DFT results

| Formula | Case | Method | Remark | Result |
|---|---|---|---|---|
| H-terminated Ge(111) (one H per surface Ge atom) | etch step (*Ge)GeF3 + HF(g) + HF(g) → *GeH + GeF4(g) + HF(g) (HF breaking the last Ge-Ge back bond, with a second HF as the proton's relay; once the site has reacted with 2 HF), 1.25 nm² slab model | HSE06-D3(BJ)//r2SCAN+rVV10 with a ωB97M-V cluster correction | r2SCAN+rVV10 missed its lab check on barriers; a better way to the gas may need less; other bonds change too; the product probably lies well above its usual form | overall energy barrier (largest increase from any state to a subsequent one, including desorption) 2.48 eV |
| diffusion of subsurface O toward the Si-terminated ZrSi2(021) surface | axes c < a < b, the most weakly bound atom of an adsorbed layer of 9.8 O atoms/nm² (6 per cell), with the others left on the surface, from its most stable site up to 2.58 Å deep to that on the surface | rev-vdW-DF2 | not checked against measurements; metastable, as a structure with a displaced host atom lies lower; magnetic, but relaxed without spin | overall activation barrier Ea (not ZPE-corrected) 0.32 eV; zero-point energy correction to the barrier -0.02 eV; attempt frequency ν0 (T = 300 °C) 7.5e+12 s⁻¹ |
| α-cristobalite SiO2(101) surface with 4.9 single silanol groups/nm² | reaction O-H* + Ta(NtBu)(NEtMe)3 → O-Ta(NtBu)(NEtMe)2* + HNEtMe (first ligand exchange), lateral cell size 1.63 nm² | rev-vdW-DF2//r2SCAN+rVV10 | r2SCAN+rVV10 missed its lab check on barriers; no saddle was found; the barrier from the intact adsorbed state is unknown | overall energy barrier including desorption (largest rise from any state to a subsequent one) 0.38 eV |
| amorphous InGaZnO4 with 6.9 OH per nm² | reaction O-H* + O-Zr(C5H5)(NMe2)2* → (O)2Zr(C5H5)(NMe2)* + HNMe2 (later ligand exchange; following O-H* + ZrCp(NMe2)3 → O-Zr(C5H5)(NMe2)2* + HNMe2; the grafted Zr is bonded to two O of the surface), 1.16 nm² cell | rev-vdW-DF2//r2SCAN+rVV10 | r2SCAN+rVV10 missed its lab check on barriers; a higher saddle may lie on the way; may be largely strain; one patch of a glass that a learned potential made; the path ends above the lowest product, and the step's own rise may be far lower | overall energy barrier including desorption (largest rise from any state to a later one) 1.43 eV |